DFT results

When conduction-band electrons in Mg₂ZrSnO₆ (R3) is calculated with r2SCAN + SOC, the S (600 K, doping 1e+18 cm⁻³) is -630 μV/K, the S (600 K, doping 1e+19 cm⁻³) is -435 μV/K, the S (600 K, doping 1e+20 cm⁻³) is -262 μV/K and the S (600 K, doping 1e+21 cm⁻³) is -125 μV/K.
When electrons in HfPtSi (Pnma) is calculated with HSE06 + SOC, the S (600 K, doping 1e+18 cm⁻³) is -13 μV/K, the S (600 K, doping 1e+19 cm⁻³) is -15 μV/K, the S (600 K, doping 1e+20 cm⁻³) is -35 μV/K and the S (600 K, doping 1e+21 cm⁻³) is -42 μV/K.
When holes in HgIn2S4 (Fd-3m) is calculated with r2SCAN + SOC (remark: The undoped crystal's own electrons and holes change the coefficient by 10 μV/K or more up to 10¹⁹ per cm³ at 900 K, and the second set's often at heavier doping and lower temperature too. Those values hang on the gap, and on giving electrons and holes the same relaxation time. r2SCAN usually makes a gap too narrow. HSE06 gives these bands a gap of 1.42 eV), the S (600 K, doping 1e+18 cm⁻³) is 773 μV/K, the S (600 K, doping 1e+19 cm⁻³) is 576 μV/K, the S (600 K, doping 1e+20 cm⁻³) is 378 μV/K and the S (600 K, doping 1e+21 cm⁻³) is 180 μV/K.
When conduction-band electrons in ordered Hg₀.₅Cd₀.₅S (P3m1) is calculated with HSE06 + SOC, the S (600 K, doping 1e+18 cm⁻³) is -311 μV/K, the S (600 K, doping 1e+19 cm⁻³) is -138 μV/K and the S (600 K, doping 1e+20 cm⁻³) is -44 μV/K.
When p-type carriers in Sr₂Mg₂As₃ (C2/m) is calculated with HSE06 + SOC, the S (600 K, doping 1e+18 cm⁻³) is 572 μV/K, the S (600 K, doping 1e+19 cm⁻³) is 374 μV/K, the S (600 K, doping 1e+20 cm⁻³) is 183 μV/K and the S (600 K, doping 1e+21 cm⁻³) is 22 μV/K.
When conduction-band electrons in barium azide (P2₁/m) is calculated with HSE06 + SOC, the S (600 K, doping 1e+18 cm⁻³) is -625 μV/K, the S (600 K, doping 1e+19 cm⁻³) is -427 μV/K, the S (600 K, doping 1e+20 cm⁻³) is -232 μV/K and the S (600 K, doping 1e+21 cm⁻³) is -75 μV/K.
We ran r2SCAN + SOC on electrons in LaInWO6 (P-31c) and found that its S (600 K, doping 1e+18 cm⁻³) is -600 μV/K, its S (600 K, doping 1e+19 cm⁻³) is -403 μV/K, its S (600 K, doping 1e+20 cm⁻³) is -217 μV/K and its S (600 K, doping 1e+21 cm⁻³) is -85 μV/K.
When p-type carriers in Nb₂NiSe₂S₄ (C2/m) is calculated with r2SCAN + SOC (remark: The undoped crystal's own electrons and holes change the coefficient by 10 μV/K or more up to 10²¹ per cm³ at 300 K, up to 10²¹ at 600 K and up to 10²¹ at 900 K, and the second set's often at heavier doping and lower temperature too. Those values, of which some even have their sign reversed, hang on the overlap, and on giving electrons and holes the same relaxation time. r2SCAN can close a real gap. HSE06 gives these bands no gap), the S (600 K, doping 1e+18 cm⁻³) is -13 μV/K, the S (600 K, doping 1e+19 cm⁻³) is -13 μV/K, the S (600 K, doping 1e+20 cm⁻³) is -14 μV/K and the S (600 K, doping 1e+21 cm⁻³) is -27 μV/K.